crystal	symmetry	case	theory	remark	result
gas-phase fragmentation of GeFCl⁺ to Cl⁺ and neutral GeF	-	-	ωB97M-V//ωB97X-D3(BJ)	not checked against measurements	dissociation energy at 0 K 6.49 eV
clean W(110)	-	reaction iPrOH → OiPr* + H* (by O-H scission; iPrOH = isopropanol), 1.13 nm² surface unit cell	optB88-vdW//r2SCAN+rVV10	r2SCAN+rVV10 missed its lab check on barriers	activation barrier (from the adsorbed state) 0.35 eV; transition-state energy (relative to the separated reactants) -0.74 eV
non-crystalline In–Ga–Zn oxide with [In]:[Ga]:[Zn] = 5:1:3	-	O atom (bonded to 3 In and 1 Zn; 2.86 Å from the defect) at an O vacancy (charge +2; the missing O was bonded to 3 In and 1 Zn; nearest metals Zn at 2.1 Å, In at 2.5 Å, In at 2.8 Å, In at 2.9 Å and Zn at 3.2 Å)	LAK on r2SCAN geometries	such values missed their lab check; a learned potential made the glass; includes a lasting rearrangement of the glass	quadrupole coupling C_Q of ¹⁷O 1.11 MHz
rock-salt zirconium nitride	-	point defect S_N	PBEsol	not checked against measurements	isotropic principal value of the elastic dipole (positive if it expands the crystal) 17.9 eV
4H-silicon carbide	-	point defect S_Si, k configuration on the Si sublattice, M(q = +2) = 0 μ_B, M(q = +1) = 1 μ_B	DD-r2SCAN	the same atoms are lower as another defect; such values missed their lab check	vertical emission energy if radiative (electron capture at charge +2) 0.49 eV; vertical photoionization energy (electron release from charge +1) 2.69 eV; vertical emission energy if radiative (hole capture at charge +1) 0.81 eV; vertical photoionization energy (hole release from charge +2) 3.01 eV
nickel monophosphide	Pbca	r²SCAN meta-GGA geometry, axes labelled b, c, a from longest to shortest	LAK + Boltzmann transport with a constant mean free path	not checked against measurements	transverse orbital magnetoresistance Δρ/ρ (averaged over three axes, with field times mean free path at 100 T nm) 1.4 %; transverse orbital magnetoresistance Δρ/ρ (averaged over three axes, with field times mean free path at 1000 T nm) 63 %; longitudinal orbital magnetoresistance Δρ/ρ (averaged over three axes, with field times mean free path at 100 T nm) 0.38 %; longitudinal orbital magnetoresistance Δρ/ρ (averaged over three axes, with field times mean free path at 1000 T nm) 8.0 %
pristine C54 TiSi2(001)	-	F atom (bonded to C; one of 3 alike) of intact adsorbed CF3COOH, at a coverage of 0.64/nm²	PBEsol ΔSCF on r2SCAN+rVV10 geometries	not checked against measurements; the thin slab distorts; the surface is metastable, as it has a lower form	core-level F 1s binding-energy shift (relative to F bonded to C in gaseous CF3COOH, after adding the adsorbate-free surface's work function) -2.27 eV
am-InGaZnO4	-	O atom (bonded to 1 In, 1 Ga and 1 Zn; 2.63 Å from the defect) at interstitial H (charge -1; as H on metal; nearest metals Ga at 1.6 Å, Zn at 1.8 Å, Zn at 2.9 Å, Ga at 3.1 Å and Zn at 3.5 Å)	r2SCAN	not checked against measurements; a learned potential made the glass; usually not the lowest form at this charge; includes a lasting rearrangement of the glass; without the cell's charged background, about 0.2 eV higher per unit of positive charge; with the core hole its sign may differ	initial-state O 1s binding-energy shift (relative to its element's mean in the defect-free film) -0.10 eV; initial-state O 1s binding-energy shift (relative to the same atom without the defect) 0.48 eV
Al5W	P6322	relaxed using the r2SCAN functional	r2SCAN + SOC + Boltzmann transport with a constant mean free path	not checked against measurements	transverse orbital magnetoresistance Δρ/ρ (averaged over three axes, with field times mean free path at 100 T nm) 1.4 %; transverse orbital magnetoresistance Δρ/ρ (averaged over three axes, with field times mean free path at 1000 T nm) 38 %; longitudinal orbital magnetoresistance Δρ/ρ (averaged over three axes, with field times mean free path at 100 T nm) 0.17 %; longitudinal orbital magnetoresistance Δρ/ρ (averaged over three axes, with field times mean free path at 1000 T nm) 4.8 %
amorphous In-Zn oxide (In:Zn = 1:1)	-	O atom (bonded to 2 In and 2 Zn; 2.94 Å from the defect) at an O vacancy (charge 0; the missing O was bonded to 3 In; nearest metals In at 1.8 Å, In at 1.9 Å, In at 2.7 Å, Zn at 3.0 Å and Zn at 3.3 Å)	LAK on r2SCAN geometries	such values missed their lab check; a learned potential made the glass	quadrupole coupling C_Q of ¹⁷O 3.21 MHz
SiO2 on Si(001) (model 2)	-	Si atom (bonded to 1 H at 1.63 Å, 1 O at 1.64 Å and 2 Si at 2.35 Å; bonded to the added H; 2.8 Å into the Si from the interface) at a regular Si-Si bond with added H (charge +1; 1.9 Å into the Si from the interface) in a stack	PBEsol ΔSCF on HSE06 geometries	atoms' shifts narrowly missed their lab check; one small model of the interface; the frozen core made Si's shifts 12% too large in test molecules	core-level Si 2p binding-energy shift (relative to the same atom without the defect) 0.94 eV; initial-state part of the Si 2p shift (relative to the same atom without the defect) 0.97 eV; final-state (screening) part of the Si 2p shift (relative to the same atom without the defect) -0.03 eV
the gas-phase reaction [GaCl2Br]2 → 2 GaCl2Br	-	-	ωB97M-V//PBE0-D3(BJ)	-	dissociation enthalpy at 298 K 92.1 kJ/mol; Gibbs energy of reaction at 298 K and 1 bar 38 kJ/mol; Gibbs energy of reaction at 500 K and 1 bar -2 kJ/mol; Gibbs energy of reaction at 700 K and 1 bar -41 kJ/mol
amorphous oxide of Ga and Zn in the atomic ratio 1:2	-	Ga atom (bonded to 4 O at 1.81 to 1.87 Å), pristine structure from quench run 1	HSE06 on r2SCAN geometries	such values missed their lab check; a learned potential made the glass	quadrupole coupling C_Q of ⁷¹Ga -10.1 MHz
Pbcn Hf0.5Zr0.5O2 (010) slab in vacuum (4 cation layers)	-	pristine surface, alternating planes of hafnium and zirconium, indexed using lattice parameters 4.9, 5.7 and 5.2 Å	r2SCAN+rVV10	not checked against measurements	mean bond length of O bound to 2 cations (at the face with the higher vacuum level) 2.02 Å; mean Bader charge of O bound to 2 cations (at the face with the higher vacuum level) -1.28 e; mean bond length of O bound to 3 cations (at the face with the higher vacuum level) 2.09 Å; mean Bader charge of O bound to 3 cations (at the face with the higher vacuum level) -1.32 e
AuIn2	Fm-3m	(111) top surface, current along [10-1], single crystal with fully diffuse surfaces	r2SCAN + a Boltzmann size-effect model	not checked against measurements; its bulk resistivity comes from a calculation that missed its lab check	thin-film resistivity at 295 K (5 nm thick) 19.8 μΩ cm; thin-film resistivity at 295 K (10 nm thick) 13.8 μΩ cm; thin-film resistivity at 295 K (20 nm thick) 10.6 μΩ cm
Si(100)-(2×1), with one H on each dimer atom	-	C atom (in C5H9O2; bonded to 2 C and O) of reacted acetylacetone (enol) (turned into C5H9O2 (with H from the slab, on Si)), coverage 0.85 per nm²	HSE06 ΔSCF on r2SCAN+rVV10 geometries	not checked against measurements; other products may be lower	core-level C 1s binding-energy shift (relative to C bonded to O and 2 C in gaseous Hacac, 1.31, 1.38 and 1.49 Å from its heavy neighbours) -2.30 eV